Calculated properties

- KTaO3/K0.5Ag0.5TaO3 on La0.5Y0.5Ga0.75In0.25O3(001): a dielectric-dependent hybrid with spin–orbit coupling VBM of KTaO₃ relative to K₀.₅Ag₀.₅TaO₃ -0.462 eV, calculated band gap of KTaO₃ 3.856 eV, calculated band gap of K₀.₅Ag₀.₅TaO₃ 3.483 eV